Simulation summary

CS4Y5 (#139) | r²SCAN | ε2^inter(3 eV) 3.4 | ε2^inter(5 eV) 4.6
P4Rh4Sc3 (#71) | r²SCAN | ε2^inter(0.5 eV) 34 | ε2^inter(0.75 eV) 23 | ε2^inter(1 eV) 18 | ε2^inter(1.25 eV) 19 | ε2^inter(1.5 eV) 18 | ε2^inter(2 eV) 18
InIrLi2 (#216) | r²SCAN | ε2^inter(0.5 eV) 18 | ε2^inter(0.75 eV) 32 | ε2^inter(1 eV) 45 | ε2^inter(1.25 eV) 27 | ε2^inter(1.5 eV) 20 | ε2^inter(2 eV) 13
Cu3S2 (Cm) | r²SCAN | ε2^inter(3 eV) 1.7 | ε2^inter(5 eV) 8.0
Fe3RhTa2 (#194) | r²SCAN | ε2^inter(0.5 eV) 119 | ε2^inter(0.75 eV) 88 | ε2^inter(1 eV) 54 | ε2^inter(1.25 eV) 45 | ε2^inter(1.5 eV) 36 | ε2^inter(2 eV) 29
FeMn2Si (#216) | r²SCAN | ε2^inter(0.5 eV) 11 | ε2^inter(0.75 eV) 30 | ε2^inter(1 eV) 17 | ε2^inter(1.25 eV) 31 | ε2^inter(1.5 eV) 31 | ε2^inter(2 eV) 25
Ho4InIr (#216) | r²SCAN | ε2^inter(0.5 eV) 82 | ε2^inter(0.75 eV) 48 | ε2^inter(1 eV) 40 | ε2^inter(1.25 eV) 31 | ε2^inter(1.5 eV) 24 | ε2^inter(2 eV) 14
CuNiSn2 (#51) | r²SCAN | ε2^inter(3 eV) 14 | ε2^inter(5 eV) 7.2
C3W2Zr2 (#12) | r²SCAN | ε2^inter(0.5 eV) 51 | ε2^inter(0.75 eV) 33 | ε2^inter(1 eV) 26 | ε2^inter(1.25 eV) 21 | ε2^inter(1.5 eV) 18 | ε2^inter(2 eV) 15
Ni3Sc4 (#12) | r²SCAN | ε2^inter(0.5 eV) 56 | ε2^inter(0.75 eV) 45 | ε2^inter(1 eV) 31 | ε2^inter(1.25 eV) 24 | ε2^inter(1.5 eV) 19 | ε2^inter(2 eV) 16
Ag2Au8Zn3 (#65) | r²SCAN | ε2^inter(0.5 eV) 101 | ε2^inter(0.75 eV) 53 | ε2^inter(1 eV) 36 | ε2^inter(1.25 eV) 24 | ε2^inter(1.5 eV) 16 | ε2^inter(2 eV) 9.1
Al3Pt4Sc (#166) | r²SCAN | ε2^inter(3 eV) 8.2 | ε2^inter(5 eV) 6.5
LaY3Pt2 (Pmc21) | r²SCAN | ε2^inter(0.5 eV) 85 | ε2^inter(0.75 eV) 41 | ε2^inter(1 eV) 22 | ε2^inter(1.25 eV) 17 | ε2^inter(1.5 eV) 20 | ε2^inter(2 eV) 18
Co2Ni2Rh (C2/m) | r²SCAN | ε2^inter(3 eV) 15 | ε2^inter(5 eV) 4.9
DyPd2In (Fm-3m) | r²SCAN | ε2^inter(0.5 eV) 72 | ε2^inter(0.75 eV) 61 | ε2^inter(1 eV) 28 | ε2^inter(1.25 eV) 13 | ε2^inter(1.5 eV) 6.6 | ε2^inter(2 eV) 4.1
ScNi2Al2 (P4/nmm) | r²SCAN | ε2^inter(0.5 eV) 100 | ε2^inter(0.75 eV) 68 | ε2^inter(1 eV) 38 | ε2^inter(1.25 eV) 20 | ε2^inter(1.5 eV) 15 | ε2^inter(2 eV) 13
IrPd4Pt4 (I4/mmm) | r²SCAN | ε2^inter(3 eV) 12 | ε2^inter(5 eV) 4.5
LuNbOs2 (#123) | r²SCAN | ε2^inter(0.5 eV) 19 | ε2^inter(0.75 eV) 18 | ε2^inter(1 eV) 18 | ε2^inter(1.25 eV) 17 | ε2^inter(1.5 eV) 17 | ε2^inter(2 eV) 31
Fe6Ge6Hf (#191) | r²SCAN | ε2^inter(3 eV) 18 | ε2^inter(5 eV) 13
GaMnRuW (#216) | r²SCAN | ε2^inter(3 eV) 47 | ε2^inter(5 eV) 12
AlGa2Ti3 (#65) | r²SCAN | ε2^inter(0.5 eV) 29 | ε2^inter(0.75 eV) 23 | ε2^inter(1 eV) 21 | ε2^inter(1.25 eV) 20 | ε2^inter(1.5 eV) 19 | ε2^inter(2 eV) 16
AsCu2S2Se (#36) | r²SCAN | ε2^inter(3 eV) 10 | ε2^inter(5 eV) 3.3
Ba2RuPtGa6 (R-3m) | r²SCAN | ε2^inter(0.5 eV) 55 | ε2^inter(0.75 eV) 45 | ε2^inter(1 eV) 26 | ε2^inter(1.25 eV) 23 | ε2^inter(1.5 eV) 20 | ε2^inter(2 eV) 17
CaLa3Ru (#47) | r²SCAN | ε2^inter(3 eV) 11 | ε2^inter(5 eV) 3.7
Cu3Pt5 (#1) | r²SCAN | ε2^inter(0.5 eV) 129 | ε2^inter(0.75 eV) 95 | ε2^inter(1 eV) 77 | ε2^inter(1.25 eV) 57 | ε2^inter(1.5 eV) 40 | ε2^inter(2 eV) 23
Au4Zn5Al (C2/m) | r²SCAN | ε2^inter(3 eV) 9.3 | ε2^inter(5 eV) 3.2
Cu3Ta4 (#191) | r²SCAN | ε2^inter(0.5 eV) 133 | ε2^inter(0.75 eV) 89 | ε2^inter(1 eV) 55 | ε2^inter(1.25 eV) 31 | ε2^inter(1.5 eV) 24 | ε2^inter(2 eV) 17
Ba2CoIr (#160) | r²SCAN+rVV10 | ε2^inter(3 eV) 13 | ε2^inter(5 eV) 4.1
Nb4Sn2V (#166) | r²SCAN | ε2^inter(0.5 eV) 56 | ε2^inter(0.75 eV) 41 | ε2^inter(1 eV) 36 | ε2^inter(1.25 eV) 32 | ε2^inter(1.5 eV) 30 | ε2^inter(2 eV) 27
AgNi2Y2 (#65) | r²SCAN | ε2^inter(0.5 eV) 68 | ε2^inter(0.75 eV) 35 | ε2^inter(1 eV) 28 | ε2^inter(1.25 eV) 23 | ε2^inter(1.5 eV) 23 | ε2^inter(2 eV) 17
AlC2GaMo4 (#187) | r²SCAN | ε2^inter(3 eV) 20 | ε2^inter(5 eV) 8.3
BaIn2Ir (#63) | r²SCAN | ε2^inter(0.5 eV) 36 | ε2^inter(0.75 eV) 35 | ε2^inter(1 eV) 35 | ε2^inter(1.25 eV) 23 | ε2^inter(1.5 eV) 21 | ε2^inter(2 eV) 14